Computed values

| compound | space group | case | functional | E_surf [J/m2] |
|---|---|---|---|---|
| LiIn(CO3)2 | R-3 | (0001) surface | DFT (r2SCAN) | 0.38 |
| Ta5Ge3B | P63/mcm | (10-10) surface | r2SCAN+rVV10 | 2.28 |